Simulation summary

| Compound | Symmetry | Case | Method | Remark | Result | experimental value |
|---|---|---|---|---|---|---|
| Sn<sub>2</sub>Si<sub>3</sub> | Imm2 | at 4.5 gigapascals | rMS-RPBEl | - | calculated band gap 0.0 eV | - |
| Zr<sub>3</sub>Ir<sub>2</sub>CuAl<sub>3</sub> | P-62m | - | PBEsol | - | lowest optical phonon at the zone centre (negative if imaginary) 113.9 cm⁻¹ | - |
| AuPdIn<sub>2</sub> | Pm | - | r2SCAN | - | density 11.26 g/cm³; mean distance to the nearest neighbour 2.794 Å; lattice constant a 3.421 Å; lattice constant b 4.334 Å; lattice constant c 5.533 Å; β of the conventional cell 106.6 ° | - |
| La<sub>2</sub>AlInO<sub>6</sub> | R-3 | - | PBEsol | - | highest zone-centre vibration of the computed cell 686.0 cm⁻¹ | - |
| CaYAgZn | F-43m | - | PBEsol | without LO-TO splitting | highest zone-center phonon 195 cm-1 | - |
| GeSi10C | P3m1 | - | LDA | - | bulk modulus 101 GPa | - |
| CaMgIn | P4/nmm | - | PET-OMAD-S (machine-learned potential) | - | volume 27 Å³/atom | - |
| Ti<sub>4</sub>GaSn | P-6m2 | - | HSE06 | - | volume 17 Å³/atom | - |
| CeLiGe | P63/mmc | - | HISS | doubtful: the run may have ended in a false, metastable or unconverged electronic or spin state | volume 22 Å³/atom | - |
| TiIr | Cmmm | - | vdW-DF-C09 | - | bulk modulus 252 GPa | - |
| Al2PSb | Cm | - | PBEsol | - | lowest optical phonon at the zone centre (negative if imaginary) 51.96 cm⁻¹ | - |
| In<sub>4</sub>GaP<sub>5</sub> | I-4 | - | rev-vdW-DF2 | doubtful: the result may have an error that comes from the set-up or the analysis | lowest optical phonon at the zone centre (negative if imaginary) -96.47 cm⁻¹ | - |
| Zr<sub>2</sub>TaNbO<sub>8</sub>F<sub>2</sub> | P2 | +2.25% equibiaxial strain in (001) | HSE06 | - | volume 14 Å³/atom | - |
| In3AlAs3Bi | R3m | - | PBEsol | - | bulk modulus 51 GPa | - |
| RuCoPbO<sub>6</sub> | P312 | at 8 gigapascals | HSE06 | doubtful | calculated band gap 1.2 eV | - |
| MgY2HfO6 | R-3 | on the lattice of MgLa2HfO6 | MACE-MPA-0 (machine-learned potential) | without LO-TO splitting | highest zone-center phonon 627 cm-1 | - |
| HfO<sub>2</sub> | C2/m | with the lattice vectors of TiO<sub>2</sub> | HSE06 | - | calculated band gap 6.6 eV | HfO2 (phase not stated): band gap 6.0 eV (gate oxide) |
| Sb<sub>4</sub>S<sub>2</sub>Te<sub>3</sub>Se | Pm | - | r2SCAN+D3(BJ) | - | formation energy -0.2 eV/atom | - |
| SiGe<sub>9</sub> | I-4m2 | - | PBEsol | without LO-TO splitting | highest zone-center phonon 388 cm-1 | - |
| CsGaSe2 | C2/c | - | PBEsol | doubtful | electron effective mass 0.62 m_e | - |
| CaCsSCl | R3m | - | LDA | - | lowest optical phonon at the zone centre (negative if imaginary) 82.39 cm⁻¹ | - |
| Hf<sub>2</sub>Mo | C2/m | - | LDA (VWN) | - | density of states within about 0.2 eV of the Fermi level 1.434 states/eV per atom; mean Fermi velocity 3.194 10⁵ m/s | - |
| Mg<sub>2</sub>Pt<sub>3</sub>As | R-3m | - | PBEsol | - | formation energy -0.6 eV/atom | - |
| LaCo<sub>2</sub>Ge<sub>2</sub> | I4/mmm | with the lattice vectors of LaAu<sub>2</sub>Ge<sub>2</sub> | mBEEF | - | density of states within about 0.2 eV of the Fermi level 0.571 states/eV per atom; spin polarisation near the Fermi level -11.37 %; largest spin moment on one atom 1.562 μB | - |
| Ti<sub>5</sub>Pd | Cmmm | - | PET-OMAD-S (machine-learned potential) | - | bulk modulus 115 GPa | - |
| Mn<sub>6</sub>InGaC<sub>2</sub> | Fm-3m | uniaxial [001] strain of -1% | AM05 | - | density of states within about 0.2 eV of the Fermi level 1.257 states/eV per atom; spin polarisation near the Fermi level -18.30 %; largest spin moment on one atom 2.554 μB | - |
| K<sub>2</sub>NaH<sub>2</sub>F | Cm | -2.4% equibiaxial strain in (001) | r2SCAN | - | lattice constant a 18.91 Å; lattice constant b 3.635 Å; lattice constant c 6.599 Å; density 1.896 g/cm³; mean distance to the nearest neighbour 2.499 Å; shortest distance from K to its first shell of neighbours 2.564 Å | - |
| ScPdP | F-43m | - | r2SCAN | - | volume 18 Å³/atom | - |
| Rb<sub>2</sub>CdF<sub>2</sub>Br<sub>2</sub> | I4/mmm | - | BEEF-vdW | - | shear modulus (Hill average) 9.89 GPa; Young's modulus (Hill average) 25.46 GPa; elastic constant C11 39.65 GPa; elastic constant C12 21.81 GPa; elastic constant C13 7.86 GPa | - |
| NiZrO<sub>3</sub> | R-3 | +0.5% equibiaxial strain in (10-10) | HSE06 | doubtful: the k-points may have missed a band edge, or a crossing of bands | calculated band gap 4.8 eV | - |
| HgZn<sub>5</sub>S<sub>4</sub>Te<sub>2</sub> | Cm | - | DD-r2SCANH+SOC | - | calculated band gap 1.5 eV | - |
| ScHfAu<sub>2</sub> | I4/mmm | with the lattice vectors of ScHfIr<sub>2</sub> | PBEsol | - | resistivity times mean free path, ρλ (in the basal plane) 6.800 10⁻¹⁶ Ω m²; resistivity times mean free path, ρλ (along c) 8.746 10⁻¹⁶ Ω m² | - |